Calculated properties

compound & system & method & density of states within about 0.2 eV of the Fermi level [states/eV per atom] \\
\hline
CaC2-type lutetium dicarbide (100) surface & 8.8 Å thick film & GGA-PBEsol & 0.301 \\